Compound & Symmetry & System & Method & Remark & Result & expt. \\
\hline
Au3Sn2In & P-6m2 & - & DFT (LDA) & - & electronic density of states near the Fermi level (within about 0.2 eV) 0.311 states/eV per atom & - \\
KRbAuBr3Cl & Pm & - & DFT (r2SCAN) & - & mean atomic volume 34.7 Å³ per atom & - \\
Y3AgAl3Ge2 & P-62m & - & DFT-PBEsol & - & intrinsic resistivity at 300 K 55.5 micro-ohm cm & - \\
CdI2-type hafnium diselenide & - & -0.8% [11̄00] uniaxial strain & HSE06+D3 & - & softest optical mode frequency at q = 0 (negative if unstable) 105.0 1/cm & - \\
CsKAsH & P3m1 & - & DFT (LDA) & doubtful: it relaxed to a cell whose proportions differ from the given one's by over 8% & softest optical mode frequency at q = 0 (negative if unstable) 56.80 1/cm & - \\
MgSnTe & F-43m & - & v2-sregTM & - & electronic density of states near the Fermi level (within about 0.2 eV) 0.502 states/eV per atom; mean carrier speed at the Fermi energy 4.807 10⁵ m/s & - \\
In₂NSb & Pmc2₁ & - & r2SCAN-L & - & electronic density of states near the Fermi level (within about 0.2 eV) 0.208 states/eV per atom & - \\
BaAu2Ga2 & I4/mmm & +1.5% uniaxial strain along [001] & PET-OMat-S (machine-learned potential) & - & mean atomic volume 24.2 Å³ per atom & - \\
Ge4SeTe3 & P4/mmm & - & DFT-PBEsol & - & heat of formation -0.10 eV per atom & - \\
Zn₃Sn₃Sb₄P₂ & Cm & - & DFT-PBEsol & doubtful: it relaxed to a cell whose proportions differ from the given one's by over 8% & heat of formation -0.02 eV per atom & - \\
Cd5Zn & P-6m2 & on the lattice of Mg5Zn & DFT (r2SCAN) & - & mean distance to the closest neighbouring atom 3.006 angstrom; mean bond length between the Cd site and its 12 nearest neighbours 3.122 angstrom & - \\
SrAu2AgAl2 & C2/m & - & hybrid DFT (HSE06) & - & calculated E_gap 0.00 eV & - \\
MgAg2SiS4 & I-4 & - & DFT (r2SCAN) & - & elastic-constant Debye temperature TD 253.8 K & - \\
Y₄AsSbBi₂ & P2/m & cell parameters taken from Sc₄AsSbBi₂ & PET-MAD-S 1.6 (machine-learned potential) & without LO-TO splitting & ω_max(Γ) 229 1/cm & - \\
copper indium telluride (CuInTe₂) & Pmn2₁ & - & DFT-PBEsol & - & softest optical mode frequency at q = 0 (negative if unstable) 38.15 1/cm; direction-averaged lattice contribution to the thermal conductivity at room temperature 5.393 W/(m·K); Tr(κL)/3 at room temperature with zero isotopic mass variance 5.441 W/(m·K) & CuInTe2 (chalcopyrite, I-42d): thermal conductivity 4.9 W/(m K) (300 K) \\
InAlSi₂ & P4/mmm & - & DFT (r2SCAN) & - & calculated E_gap 0.00 eV & - \\